First-principles data

VLiO3 (space group R3c); PBEsol; calculated density 3.75 g/cm³; energy relative to the most stable decomposition products 19 meV/atom; vs lab value: VLiO3 (C2/c): density 3.005 g/cm³ (single crystal, Archimedes)